DFT results

tetragonal MnCr₅S₈ (No. 119) by r2SCAN (remark: the magnetic order is undecided) → net magnetic moment 0.79 μB per atom